Simulation summary

Calculations on a (001) film of Sc4TiSb5 (about 14 Å thick ({100} on the underlying cubic axes)) with WC yield a density of states within about 0.2 eV of the Fermi level of 0.361 states/eV per atom.
With rev-vdW-DF2, we obtain for the hexagonal Sc₃Pt₂Ag₃ (101̄0) surface in P6̄2m, no. 189 (12.5 Å thick film) a density of states within about 0.2 eV of the Fermi level of 0.662 states/eV per atom.
With HSE06, we obtain for a (001)-oriented film of BaSnCuSe₃ (film thickness ~9 Å, plane indexed on the ordered lattice) a density of states within about 0.2 eV of the Fermi level of 0.329 states/eV per atom.
Calculations on a (100)-oriented film of ScFeSi (thickness ≈ 10 Å, indices referred to the ordered cell, Ni substituted for the outermost Fe) with PBEsol yield a density of states within about 0.2 eV of the Fermi level of 0.606 states/eV per atom and a largest spin moment on one atom of 0.490 μB.